First-principles data

The (010) surface of Pb2HgS2I2 (C2/m) (11.1 Å film) was studied in PET-MAD-S 1.6+D3(BJ) (machine-learned potential), where its surface energy equals 0.4 J/m2.
Zr2RhNi6 (001) (#12) (18.0 Å film) was studied in BEEF-vdW (remark: doubtful: it includes the strain energy of another functional's geometry), where its surface energy equals 2.2 J/m2.
The (001) surface of Ba2SnTe3 (C2/c) (18.1 Å film) was studied in r²SCAN+SOC (remark: doubtful: it includes the strain energy of another functional's geometry), where its surface energy equals 0.3 J/m2.
Rb2K2CdP2 (11-20) (#166) (11.6 Å film) was studied in DFT-PBEsol, where its surface energy equals 0.3 J/m2.
Within PET-OMAD-S (machine-learned potential), ScZrPtPd (110) (#216) (7.0 Å film) is found to have a surface energy of 1.3 J/m2.
Ag2Zn3Ga2 (001) (#12) (19.6 Å film) was studied in r²SCAN+SOC (remark: doubtful: it includes the strain energy of another functional's geometry), where its surface energy equals 0.7 J/m2.
perovskite CaCrO3 (001) (7.8 Å film) was studied in r²SCAN+rVV10 (remark: not the ground state; doubtful: it includes the strain energy of another functional's geometry), where its surface energy equals 1.4 J/m2.
Within DFT-PBEsol, the (100) surface of AuCu2NiSn2 (C2/m) (13.0 Å film) is found to have a surface energy of 0.9 J/m2.
Within PBEsol+SOC, MoInO4 (001) (#14) (3.6 Å film) is found to have a surface energy of 0.8 J/m2.
The (11-20) surface of MgCu2Se2 (R-3m) (7.8 Å film) was studied in r²SCAN+D3(BJ)-ATM, where its surface energy equals 0.7 J/m2.
Within r²SCAN+SOC, CaYAuSn (110) (#216) (10.3 Å film) (remark: doubtful: it includes the strain energy of another functional's geometry) is found to have a surface energy of 0.7 J/m2.
Within PET-OMat-S (machine-learned potential), Ni3Cu (110) (#123) (8.7 Å film) is found to have a surface energy of 2.2 J/m2.
Within DFT-PBEsol, the (100) surface of Mg2SnSiAs4 (I-4) (9.0 Å film) is found to have a surface energy of 0.8 J/m2.
Within HISS, the (010) surface of Ge5S2SeTe2 (Cm) (5.9 Å film) (remark: doubtful: it includes the strain energy of another functional's geometry) is found to have a surface energy of 0.3 J/m2.
The (010) surface of Ag2SnSSe2 (Cmc21) (10.9 Å film) was studied in DFT (LDA) (remark: doubtful: it includes the strain energy of another functional's geometry), where its surface energy equals 0.3 J/m2.
Within DFT-r2SCAN, the (11-20) surface of Sc2O (P-3m1) (4.8 Å film) is found to have a surface energy of 1.3 J/m2.